Computed values

Compound & Symmetry & Theory & Result \\
\hline
orthorhombic Bi5Pd3Sr2 & Cmc21, no. 36 & r2SCAN+rVV10 & ⟨q_Bader⟩(Sr) 1.36 e; ⟨q_Bader⟩(Pd) -0.68 e; ⟨q_Bader⟩(Bi) -0.13 e \\
Nb6RuPd & I4/mmm & r2SCAN & ⟨q_Bader⟩(Nb) 0.40 e; ⟨q_Bader⟩(Ru) -1.26 e; ⟨q_Bader⟩(Pd) -1.11 e \\
orthorhombic RhHf3O & Cmcm, no. 63 & r2SCAN & ⟨q_Bader⟩(Hf) 1.33 e; ⟨q_Bader⟩(Rh) -2.46 e; ⟨q_Bader⟩(O) -1.53 e \\
monoclinic PdMgAg2F6 & C2/m, no. 12 & r2SCAN & ⟨q_Bader⟩(Ag) 0.78 e; ⟨q_Bader⟩(Mg) 1.79 e; ⟨q_Bader⟩(Pd) 1.13 e; ⟨q_Bader⟩(F) -0.75 e \\